First-principles data

AuAg2InSn4 (P-3m1) by MACE-MPA-0 (machine-learned potential) => C44 14.69 GPa, Voigt-Reuss-Hill Poisson ratio ν_VRH 0.412, polycrystalline longitudinal elastic wave velocity v_l 2.775 km/s, S-wave velocity of the polycrystalline material 1.073 km/s, elastic Debye temperature θ_D 123.1 K
Hf6CO2 (P-31m) by r2SCAN => C44 74.26 GPa, Voigt-Reuss-Hill Poisson ratio ν_VRH 0.296, polycrystalline longitudinal elastic wave velocity v_l 4.706 km/s, S-wave velocity of the polycrystalline material 2.531 km/s, elastic Debye temperature θ_D 337.0 K